Formula; Symmetry; Case; Theory; Remark; Result; lab value
Ir5 Ni3; I4̄m2; -0.8% (001) biaxial strain; CHGNet 0.3.0 (machine-learned potential); -; average volume per atom 13.1 Å^3/atom; -
Pt1 S1; P4₂/m; +2.25% shear deformation between [100] and [001]; GFN1-xTB (tight binding); -; calculated bandgap energy 0.37 eV; Pt1 S1 (tetragonal, B17, P42/mmc): band gap = 0.64 eV (polycrystal, thermal gap, p-type)
hcp Au; -; -; WC; -; "electronic density of states near the Fermi level (within about 0.2 eV) 0.297 states/eV per atom; mean magnitude of the group velocity on the Fermi surface 12.91 10⁵ m/s"; -
Au1 Sb1 Sn1; P3m1; -; MS0; -; average volume per atom 24.5 Å^3/atom; -
montroydite (HgO); Pnma; [100] axis strained uniaxially by -1.5%; rev-vdW-DF2; -; calculated lowest direct band-gap energy E_dir 1.453 eV; -
Ba1 La2 Mg1 O5; Immm; -; rSCAN; -; formation energy from the elements -3.38 eV per atom; -
Co2 Mo1 Ni1; I4/mmm; -; MACE-MPA-0 (machine-learned potential); -; "G_H 139.2 GPa; Hill Young's modulus E_H 355.1 GPa; elastic constant C11 416.3 GPa; elastic constant C12 191.6 GPa; elastic constant C13 186.9 GPa; elastic constant C33 410.4 GPa"; -
Al1 As8 Bi2 Ga5 In4; C2; -; B3LYP; doubtful: the k-mesh, or the interpolation on it, may be too coarse; calculated lowest direct band-gap energy E_dir 0.308 eV; -
Ag4 Al5 Ni1; P3m1; -; PET-OMat-S (machine-learned potential); -; lowest optical phonon frequency at Γ (imaginary shown as negative) 23.16 cm^-1; -
Cu2 Ge1 Sb2 Sc2 Si1; P4̄m2; -; r²SCAN; -; "electronic density of states near the Fermi level (within about 0.2 eV) 0.440 states/eV per atom; G_H 40.96 GPa; Hill Young's modulus E_H 105.6 GPa; elastic constant C11 149.9 GPa; elastic constant C12 62.31 GPa; elastic constant C13 66.47 GPa"; -
Br3 Zn1; C2; using the CdBr₃ cell parameters; HSE06; doubtful; electron effective mass 2.45 m0; -
Co1 Ru3 Si5 W1; P4mm; -; PBEsol; -; "electronic density of states near the Fermi level (within about 0.2 eV) 0.476 states/eV per atom; G_H 84.98 GPa; Hill Young's modulus E_H 229.7 GPa; elastic constant C11 402.5 GPa; elastic constant C12 195.0 GPa; elastic constant C13 170.5 GPa"; -
As1 Bi4 Ga1 In4; R3m; -; PET-OMat-S (machine-learned potential); -; formation energy from the elements 0.04 eV per atom; -
SrMg2Zn2; I4/mmm; -; HSE06; -; lowest optical phonon frequency at Γ (imaginary shown as negative) 96.49 cm^-1; -
ScP; P63/mmc; -; PBEsol; -; "electronic density of states near the Fermi level (within about 0.2 eV) 0.176 states/eV per atom; mean magnitude of the group velocity on the Fermi surface 5.060 10⁵ m/s; G_H 65.52 GPa; Hill Young's modulus E_H 161.9 GPa; elastic constant C11 162.6 GPa; elastic constant C12 63.78 GPa"; -
As3 Nb2 P3 Ta3 V1; C2; [001] axis strained uniaxially by +3%; PET-OMat-S (machine-learned potential); -; average volume per atom 16.8 Å^3/atom; -
Br1 Cl1 H4 Hg2 N2; Pmm2; -; LDA; -; calculated lowest direct band-gap energy E_dir 2.381 eV; -
Ti2TaS2Se4; P3m1; on the lattice of Ti2VS2Se4; rev-vdW-DF2; -; electronic density of states near the Fermi level (within about 0.2 eV) 0.420 states/eV per atom; -
NaCoCl3; Cmc21; -; r2SCAN+D3(BJ); -; "hole eff. mass (directional harmonic avg.) 4.006 m0; max. atomic spin moment m_s 2.587 μB"; -
Mg2 Ni1 Pt9; P4/mmm; -; PET-OMat-S (machine-learned potential); -; incompressibility 191 GPa; -
Ba2Ir2Al7Sn; P2/m; -; HSE06; -; calculated bandgap energy 0.00 eV; -
Al5 Co2 Ni2 Ru1; P4mm; -; PBEsol; -; "electronic density of states near the Fermi level (within about 0.2 eV) 0.464 states/eV per atom; spin polarisation of the electronic states near the Fermi level 5.30 %; max. atomic spin moment m_s 0.292 μB"; -
B1 In5 P6; C2/m; at a pressure of 5 GPa; PET-OMAD-S (machine-learned potential); -; average volume per atom 18.0 Å^3/atom; -
Cu1 Nb4 Ru5; C2/m; -; PBEsol; -; lowest optical phonon frequency at Γ (imaginary shown as negative) 72.24 cm^-1; -